Simulation summary

When Bi migration by the vacancy mechanism in TaC (Fm-3m) (on C's site, paired with a vacancy of C) is calculated with r2SCAN (remark: this method missed its lab check; may not be converged with the cell's size), the activation energy for diffusion with a frozen-in vacancy concentration is 3.48 eV.